Computed values

compound & space group & case & method & remark & result & experiment \\
\hline
tetragonal FeNi$_{12}$Ag$_3$ & P4/mmm, No. 123 & - & PBEsol & - & lowest optical phonon at the zone centre (negative if imaginary) 74.95 cm⁻¹ & - \\
H-type La$_2$Si$_2$O$_7$ & - & +1.6% uniaxial strain along [010], other dimensions held & r2SCAN & - & lowest optical phonon at the zone centre (negative if imaginary) 47.68 cm⁻¹; mean electronic relative permittivity 3.433; long-wavelength refractive index (mean over directions) 1.853 & unstrained La2Si2O7 (phase not stated): refractive index = 1.762 (at 589 nm, greatest principal value) \\
orthorhombic Ge$_3$SeTe$_2$ & Immm, No. 71 & - & AM05 & - & lowest optical phonon at the zone centre (negative if imaginary) -106.1 cm⁻¹ & - \\
tetragonal Ta$_2$MoSi$_2$ & P4/mbm, No. 127 & - & PBEsol & - & lowest optical phonon at the zone centre (negative if imaginary) 94.96 cm⁻¹ & - \\
orthorhombic V$_2$AlB$_2$ & Cmmm, No. 65 & - & MACE-MPA-0 (machine-learned potential) & - & lowest optical phonon at the zone centre (negative if imaginary) 234.2 cm⁻¹ & - \\
orthorhombic Ba$_4$SrCaN$_2$Bi$_2$ & Cmmm, No. 65 & - & SOGGA & - & lowest optical phonon at the zone centre (negative if imaginary) -48.73 cm⁻¹ & - \\
Pb2HFBr2 & P-4m2 & - & PET-MAD-S 1.6 (machine-learned potential) & doubtful: it relaxed to a cell whose proportions differ from the given one's by over 8% & lowest optical phonon at the zone centre (negative if imaginary) -85.60 cm⁻¹ & - \\
KLi3Ta4O12 & Im-3 & - & SevenNet-l3i5 (machine-learned potential) & - & lowest optical phonon at the zone centre (negative if imaginary) 39.72 cm⁻¹ & - \\
CS2 & P42/mnm & - & PET-OMAD-S+D3(BJ) (machine-learned potential) & doubtful: it relaxed to a cell whose proportions differ from the given one's by over 8% & lowest optical phonon at the zone centre (negative if imaginary) 47.66 cm⁻¹ & - \\
cubic PtCu$_3$Al$_4$ & Im$\bar{3}$m, No. 229 & - & EAM (force field) & - & lowest optical phonon at the zone centre (negative if imaginary) -61.56 cm⁻¹ & - \\
sudovikovite (PtSe$_2$) & - & +2.25% biaxial strain in the (0001) plane & rev-vdW-DF2 & - & lowest optical phonon at the zone centre (negative if imaginary) 150.8 cm⁻¹ & - \\
monoclinic CdZn$_3$O$_4$ & Cm, No. 8 & - & SevenNet-0+D3(BJ) (machine-learned potential) & - & lowest optical phonon at the zone centre (negative if imaginary) 63.03 cm⁻¹ & - \\
monoclinic Cr$_3$W$_2$ & C2/m, No. 12 & - & PBEsol & - & lowest optical phonon at the zone centre (negative if imaginary) 134.1 cm⁻¹ & - \\
cubic IrRh$_7$ & Fm$\bar{3}$m, No. 225 & - & GFN1-xTB (tight binding) & - & lowest optical phonon at the zone centre (negative if imaginary) 101.5 cm⁻¹ & - \\
tetragonal Au$_5$Zn$_4$Al & P4/mmm, No. 123 & - & PET-OMAD-S (machine-learned potential) & - & lowest optical phonon at the zone centre (negative if imaginary) 34.15 cm⁻¹ & - \\
LuNdO2 & R-3m & - & SevenNet-0 (machine-learned potential) & - & lowest optical phonon at the zone centre (negative if imaginary) 84.02 cm⁻¹ & - \\